Calculated properties

Compound & Space group & Case & Theory & Remark & Electron band mass [m0] & observed \\
\hline
RuO4 & C2/c & +0.75% biaxial strain in the (100) plane & r2SCAN meta-GGA & - & 2.39 & - \\
Li2SiO3 & Cmc21, orthorhombic & -2.4% biaxial strain in the (001) plane & r2SCAN meta-GGA & - & 0.57 & - \\
Na2LiFeF6 & P-3m1 & - & AM05 & doubtful & 6.83 & - \\
In2GeSiO7 & Cm, monoclinic & - & DFT (PBEsol) & - & 0.29 & - \\
SiO2 & Pccn, orthorhombic & +3% biaxial strain in the (100) plane, other dimensions held & r2SCAN meta-GGA & - & 0.51 & SiO2 (amorphous): electron mass = 0.5 m_e (film, tunnelling effective mass, thermally grown thin oxide, Fowler-Nordheim tunnelling) \\
PbFCl-type BiOBr & - & +1.5% uniaxial strain along [100] & optB88-vdW & - & 0.37 & - \\
HfZrO4 & P21 & +3.6% biaxial strain in the (010) plane & DFT (PBEsol) & doubtful & 2.44 & - \\
beta-NaHSO4 & - & - & SCAN & - & 0.54 & - \\
Zn2SiO4 phase II & - & +1.2% uniaxial strain along [001] & DFT (PBE) & - & 0.32 & - \\
Pb3SnTi2O9 & Cm, monoclinic & +1% uniaxial strain along [010], other dimensions held & LDA+U & doubtful & 0.45 & - \\
Ge2N2O & Cmc21, orthorhombic & +1% biaxial strain in the (001) plane & DFT-LDA & - & 0.32 & - \\
rhombohedral BiAlO3 & - & -0.75% biaxial strain in the (0001) plane & r2SCAN meta-GGA & - & 0.37 & - \\